Computed values

When Sc₄O₄S₃ [Amm2] is calculated with DFT-r2SCAN, the single-crystal elastic constant C44 is 27.8 GPa, the single-crystal elastic constant C55 is 18.5 GPa and the single-crystal elastic constant C66 is 81.2 GPa.